First-principles data

vaterite-type gadolinium borate in C2/c, at T = 300 K | r2SCAN | κL: 7.2 W m⁻¹ K⁻¹ | κL (isotopically pure): 7.2 W m⁻¹ K⁻¹ | lattice thermal conductivity at a crystallite size of 100 nm: 3.8 W m⁻¹ K⁻¹ | phonon thermal diffusivity Dph: 3.1 mm²/s | volumetric heat capacity at constant volume: 2.34 MJ/(m³ K) | anharmonic phonon line width in % of frequency (heat-capacity-weighted average): 1.7
NaBa4B3N6 in Im-3m, electrons | r2SCAN with spin–orbit coupling | Seebeck coefficient at 900 K and a carrier concentration of 1e+18 cm⁻³: -708 uV/K | Seebeck coefficient at 900 K and a carrier concentration of 1e+19 cm⁻³: -510 uV/K | Seebeck coefficient at 900 K and a carrier concentration of 1e+20 cm⁻³: -317 uV/K | Seebeck coefficient at 900 K and a carrier concentration of 1e+21 cm⁻³: -150 uV/K